{"formula": "InN2Y", "sg": "R-3m", "case": "(11-20)-oriented surface, 6.9 Å film", "xc": "GGA-PBE", "electron affinity (EA) [eV]": 3.59}
{"formula": "HfTi2N3", "sg": "P-3m1", "xc": "GGA-PBE", "a-axis length [Å]": 3.084, "lattice parameter c [Å]": 15.03}
{"formula": "HfZrO4", "sg": "Pmmm", "xc": "GGA-PBEsol", "static relative permittivity": 30.4, "lab value": "Hf0.5Zr0.5O2 (alloy, mixed orthorhombic/tetragonal): static permittivity 61 (298 K, 10 nm ALD film, oxygen-deficient (0.1 s ozone dose), 1 kHz, zero bias, small-signal capacitance)"}
{"formula": "O2PbSn", "sg": "P4mm", "case": "sheet, 1 layer", "xc": "HSE06@PBE", "remark": "doubtful", "electron affinity (EA) [eV]": 1.57}
{"formula": "BN (boron nitride)", "sg": "Fmm2", "case": "C_N, under +0.75% of biaxial strain in the (010) plane, 1 in 12", "xc": "SevenNet-0 (machine-learned potential)", "remark": "doubtful: it includes the strain energy of another functional's geometry", "substitutional energy [eV]": 3.85}
{"formula": "face-centered cubic gold", "xc": "GGA-PBEsol", "average DOS within approximately ±0.4 eV of the Fermi level [states/eV per atom]": 0.304, "orientationally averaged unscreened plasma frequency [eV]": 8.938, "product of resistivity and electron mean free path, averaged over directions [10⁻¹⁶ Ω m²]": 8.356, "lab value": "plasma energy 9 eV"}
{"formula": "CdMn3Te4", "sg": "P-3m1", "case": "(10-10) surface, 11.0 Å film", "xc": "PET-OMat-S (machine-learned potential)", "remark": "not the ground state", "surface energy γ [J/m²]": 0.29}
{"formula": "orthorhombic perovskite strontium stannate", "sg": "Pnma", "case": "(1 0 0)-oriented surface, 11.6 Å film", "xc": "GGA-PBE", "electron affinity (EA) [eV]": 4.72}
{"formula": "MnNi2Cl6", "sg": "C2/m", "case": "sheet, 2 layers", "xc": "rev-vdW-DF2", "electron affinity (EA) [eV]": 5.80}
{"formula": "Ge3N8Sn3", "sg": "P-6", "case": "Al_Ge, 1 in 6", "xc": "GGA-PBE", "calculated largest E_g near the Fermi energy [eV]": 0.715, "calculated energy separation between the highest filled and lowest empty states [eV]": 0.000}
{"formula": "CrSiTe3 (chromium silicon telluride)", "sg": "R-3", "case": "Ga_Si, 1 in 6", "xc": "LDA", "remark": "doubtful: it includes the strain energy of another functional's geometry", "substitutional energy [eV]": 0.00}
{"formula": "SnGeSb2", "sg": "I-42d", "xc": "GGA-PBEsol", "average DOS within approximately ±0.2 eV of the Fermi level [states/eV per atom]": 0.521}
{"formula": "rock-salt scandium nitride", "case": "(0 0 1)-oriented surface, 9.0 Å film", "xc": "GGA-PBE", "IP [eV]": 3.52}
{"formula": "GaInN2", "sg": "Cm", "xc": "GGA-PBEsol", "mean separation ⟨d⟩ between indium and its 4 closest neighbors [Å]": 2.133}
{"formula": "Al2Ga2Lu3O12Sc", "sg": "R3", "xc": "SevenNet-0 (machine-learned potential)", "volume per atom [Å³ per atom]": 10.9}
{"formula": "Sn2Ge2S7Se", "sg": "P3m1", "xc": "PET-OMAD-S+D3(BJ) (machine-learned potential)", "volume per atom [Å³ per atom]": 19.8}
{"formula": "alpha-MgCl2", "sg": "R-3m", "case": "sheet, 2 layers", "xc": "PBE+D3", "IP [eV]": 8.21}
{"formula": "Mo3SSeTe6W", "sg": "Pm", "xc": "PET-MAD-S 1.6 (machine-learned potential)", "remark": "doubtful: it includes the strain energy of another functional's geometry", "ΔE_f [eV per atom]": -0.37}
{"formula": "C2GeSi3", "sg": "I-4m2", "case": "(1 0 0)-oriented surface, 8.1 Å film", "xc": "r²SCAN", "nearest-neighbor distance averaged over all atoms [Å]": 1.948, "film thickness measured between the outermost atomic centers [Å]": 8.025, "closest atom–atom distance [Å]": 1.806}
{"formula": "Cl2KNa", "sg": "R-3m", "case": "(11-20)-oriented surface, 10.6 Å film", "xc": "LDA", "electron affinity (EA) [eV]": 2.08}
{"formula": "CdMgO8Zn6", "sg": "Cm", "xc": "GGA-PBE", "electron band mass [m_e]": 0.15}
{"formula": "SnGe2O6", "sg": "C2/c", "xc": "SevenNet-0 (machine-learned potential)", "ΔE_f [eV per atom]": -1.64}
{"formula": "aurostibite (gold diantimonide)", "case": "Ge_Sb, 1 in 16", "xc": "r²SCAN", "average DOS within approximately ±0.4 eV of the Fermi level [states/eV per atom]": 0.403}
{"formula": "BiI6Sb", "case": "sheet", "xc": "GGA-PBE", "mean in-plane stiffness (2D Young's modulus) [N/m]": 10.02}